formula	system	functional	product-state bond length of the newly formed Si–Si bond [angstrom]	new Si-H bond length in the product [angstrom]
H-terminated Si(001)-(2×1) with rebonded SB steps	reaction SiH4(g) + H* → SiH3* + H2(g) (exchange with a surface group; the molecule's Si atom gives one of its own H atoms to the leaving group, and takes the surface's) at a surface Si atom that is rebonded to a step, 4.73 nm² simulation cell	r2SCAN+rVV10	2.33	1.49